{"formula": "Gd2OSe2", "sg": "No. 62", "xc": "r2SCAN meta-GGA", "formation energy [eV/atom]": -2.7}
{"formula": "KAgAu2Zn2", "sg": "No. 65", "xc": "r2SCAN meta-GGA", "formation energy [eV/atom]": -0.2}
{"formula": "RbFe(SO4)2", "sg": "No. 147", "xc": "r2SCAN+U", "volume [Å³/atom]": 14}
{"formula": "Li2SnSe3", "sg": "Cc", "xc": "optB86b-vdW", "formation energy [eV/atom]": -0.8}
{"formula": "Ho5Th3S6", "sg": "R-3m", "xc": "r2SCAN meta-GGA", "shear modulus [GPa]": 37, "Young's modulus [GPa]": 98}
{"formula": "Ba2LuPuO6", "sg": "C2/m", "xc": "r2SCAN meta-GGA", "energy to give off O2 [eV per molecule]": 7.02, "mass that the first step gives off as O2 [%]": 1.0}
{"formula": "GdNiPb", "sg": "No. 189", "xc": "r2SCAN meta-GGA", "formation energy [eV/atom]": -0.5}
{"formula": "KAsSeS", "sg": "No. 8", "xc": "rev-vdW-DF2", "volume [Å³/atom]": 28}
{"formula": "yttrium chromate(V)", "sg": "No. 88", "xc": "HSE06 hybrid DFT", "calculated least direct gap [eV]": 1.91}
{"formula": "V2SiO4", "sg": "No. 227", "xc": "PBE+U", "formation energy [eV/atom]": -2.6}
{"formula": "MnCoIrGe", "sg": "R-3m", "xc": "r2SCAN meta-GGA", "formation energy [eV/atom]": -0.3}
{"formula": "Li2PdC2", "sg": "No. 164", "xc": "r2SCAN meta-GGA", "density [g/cm³]": 3.64}
{"formula": "ordered Hf0.5Zr0.5Os", "sg": "No. 225", "xc": "r2SCAN meta-GGA", "magnetic moment [μB/atom]": 0.0}
{"formula": "BaBiF6", "sg": "C222", "xc": "r2SCAN+rVV10", "calculated band gap [eV]": 1.3}
{"formula": "BaBe3O4", "sg": "No. 190", "xc": "DFT (PBEsol)", "rise of pressure for each kelvin at fixed volume and 300 K by PBEsol [MPa/K]": 2.82}
{"formula": "ZnMnNCl", "sg": "No. 156", "xc": "r2SCAN+rVV10", "depth of a free layer's highest filled level below the vacuum's [eV]": 3.11, "step in the vacuum level across a free layer [eV]": 0.11, "calculated excess of a free layer's band gap over the crystal's [eV]": 0.00, "net moment of a free layer [μB per nm²]": 0.1, "exfoliation energy [meV/Å²]": 14.9}